We ran DFT-r2SCAN on Ti2Si5 (P-1) and found that its ΔE_f is -0.41 eV/atom.

We ran DFT-r2SCAN on Ga2Al10O17 (R3m) and found that its ΔE_f is -3.03 eV/atom.

We ran DFT-r2SCAN on LaNiMn2N3 (P2_12_12_1) and found that its ΔE_f is -0.76 eV/atom.

We ran r2SCAN+rVV10 on CaSnP2 (I-42d) and found that its ΔE_f is -0.60 eV/atom.

We ran r2SCAN+rVV10 on InHfTe3 (C2/m) and found that its ΔE_f is -0.65 eV/atom.

We ran r2SCAN+U on MnFe6In3GaTiO18 (P3) and found that its ΔE_f is -1.94 eV/atom.

When LaGeO2(PO4) (Pc) is calculated with r2SCAN+rVV10, the ΔE_f is -2.77 eV/atom.

We ran DFT-r2SCAN on NaLaReTcO6 (R3) and found that its ΔE_f is -2.25 eV/atom.

When Ga5RuO4 (P21/m) is calculated with DFT-r2SCAN, the ΔE_f is -1.44 eV/atom.

When ZnAl2TiS6 (P2/m) (no spin) is calculated with r2SCAN+rVV10, the ΔE_f is -1.29 eV/atom.

Measurements on ZnTe (F-43m) find a formation enthalpy of -28.1 kcal/mol (298 K). We ran r2SCAN+rVV10 on ZnTe (Pnnm) and found that its ΔE_f is -0.47 eV/atom.

We ran r2SCAN+rVV10 on Co3Sn3As4 (P2_1/c) and found that its ΔE_f is -0.14 eV/atom.

We ran r2SCAN+rVV10 on Fe2AlSb (P3m1) and found that its ΔE_f is 0.00 eV/atom.

When NaZnBi6 (Amm2) is calculated with DFT-r2SCAN, the ΔE_f is 0.00 eV/atom.

We ran DFT-r2SCAN on SrNi2C2 (Pbam) and found that its ΔE_f is -0.05 eV/atom.

When ScGa3O6 (Pna21) is calculated with DFT-r2SCAN, the ΔE_f is -2.51 eV/atom.

We ran DFT-HSE06 on Cu2MgIn2S5 (Cm) and found that its ΔE_f is -0.81 eV/atom.

When MgCo2O3 (Cmmm) is calculated with DFT-HSE06, the ΔE_f is -1.91 eV/atom.

As measured, BaTiO3 (P4mm) has a formation enthalpy of -1659.8 kJ/mol (298 K). When tetragonal barium titanate is calculated with DFT-r2SCAN, the ΔE_f is -3.41 eV/atom.

When TlFeO3 (P6_3/mmc) is calculated with r2SCAN+rVV10, the ΔE_f is -1.26 eV/atom.

When CrCoIrPdPtZn3 (Pmma) is calculated with DFT-r2SCAN, the ΔE_f is -0.35 eV/atom.

We ran DFT-r2SCAN on SrMg2Ge (P63/mmc) and found that its ΔE_f is -0.23 eV/atom.

When PtO2(NO2)(NO3) (P4_2) is calculated with r2SCAN+rVV10, the ΔE_f is -0.28 eV/atom.

We ran r2SCAN+rVV10 on La2SbO5 (Pc) and found that its ΔE_f is -2.98 eV/atom.